Calculated properties

At the PBE+D3(BJ) level, MgSiN2 in P-6m2 shows a volume of 13 Å³ per atom.